- NiSn(0 0 1) slab (Pnma), 8.7 Å film: DFT (PBEsol) work function 4.20 eV
- TiRuNiAl(1 1 0) slab (P4mm), 6.4 Å film: SevenNet-l3i5 (machine-learned potential) surface energy 1.67 J/m2
- ordered HgSe0.75S0.25 (P-43m): DFT (PBEsol) energy of mixing from HgS and HgSe in the F-43m structure 3.494 meV/atom
- Bi2InSbTe6 (Pm): PET-OMat-S+D3(BJ) (machine-learned potential) (remark: without LO-TO splitting) top optical phonon 154 cm-1
- ordered Ge0.75Sn0.25 (C2/m), Ge-site Ga (Ga_{Ge}) (next to 2 Ge and 2 Sn), 1 in 24: DFT (PBEsol) lattice constant a 15.50 Å, lattice constant b 4.141 Å, lattice constant c 7.190 Å, mean distance from the doped site to its 4 nearest neighbours 2.508 Å, change in volume per atom -0.209 %
- Zr2SSeTe2 (P3m1), Br substituting for Te (site 1 of 2), 1 in 8: PBE+D3(BJ) lattice constant a 3.711 Å, lattice constant c 13.06 Å, mean distance from the doped site to its 3 nearest neighbours 2.822 Å, change in volume per atom -0.705 %
- Sr2TiRuO6 (P4/mmm), Ba substituting for Sr, 1 in 8: PET-OMAD-S (machine-learned potential) substitution energy 0.26 eV
- Sn3SiGeC3 (P3m1): revPBE (remark: doubtful: it includes the strain energy of another functional's geometry) energy of formation 0.46 eV/atom
- Sn2Si3C2Ge3 (Cm), In substituting for Sn (3-fold site), 1 in 6: r2SCAN meta-GGA lattice constant a 6.479 Å, lattice constant b 3.741 Å, lattice constant c 15.95 Å, mean distance from the doped site to its 3 nearest neighbours 2.310 Å, change in volume per atom -0.284 %
- ordered Sn0.75Si0.25O2 (Cmmm): HSE06@PBE calculated widest gap near the Fermi level 2.723 eV, calculated gap between filled and empty levels 2.723 eV
- Hf2TiS3Se3 (Cm): r2SCAN+D3(BJ) volume 22.7 Å³/atom
- RuNiSi2 (P21), (100) surface, 9.1 Å film: PET-OMat-S (machine-learned potential) surface energy 2.29 J/m2
- GeSi2O6 (C2), neutral Si antisite on the Ge site (Si_{Ge}), 36-atom cell, from the pure elements: DFT-LDA (remark: doubtful: it includes the strain energy of another functional's geometry) defect formation energy -3.87 eV
- NbWMoS6 (Cm), two-dimensional (2D) nanosheet, 2 layers: r2SCAN+rVV10 cleavage energy 0.42 J/m2
- ordered Hf0.2Ti0.8N (R-3m): AM05 density of states within about 0.4 eV of the Fermi level 0.407 states/eV per atom
- Sr2CN2Cl2(1 0 0) slab (C2/m), 14.3 Å film: DFT (PBEsol) mean distance to the nearest neighbour 2.056 Å, distance between the film's outermost nuclei 12.17 Å, shortest distance between two atoms 1.236 Å
- ordered Hf0.75Zr0.25Se1.25S0.75, two-dimensional (2D) nanosheet: DFT (PBE) hole mass (harmonic mean over directions) 0.191 m_e, energy of mixing from Hf3ZrS8 and Hf3ZrSe8 as such sheets 0.333 meV/atom
- GeSi2 (P3m1): DFT (PBE) calculated band gap 0.57 eV
- ordered AlP0.75As0.25(0 1 0) slab (Cm), 9.8 Å film: DFT (PBE) calculated smallest direct gap 1.145 eV
- Re3MoS5Se3 (Pm): r2SCAN+rVV10 (remark: doubtful: it includes the strain energy of another functional's geometry) energy of mixing from Mo4S5Se3 and Re4S5Se3 in the Pm structure 26.04 meV/atom
- In2GaPAs2 (P3m1), (11-20) surface, 8.4 Å film: PET-OMat-S (machine-learned potential) surface energy 0.41 J/m2
- hexagonal trisodium bismuthide(0001) slab (P63/mmc), 11.2 Å film: DFT-LDA (remark: doubtful: it includes the strain energy of another functional's geometry) surface energy 0.42 J/m2
- Ni2GeSi (P21): PET-OMat-S (machine-learned potential) volume 12.3 Å³/atom
- Ta (tantalum metal), thin film exposing the (110) face, about 9 Å thick, with Nb for the outermost Ta: DFT (PBEsol) work function 4.89 eV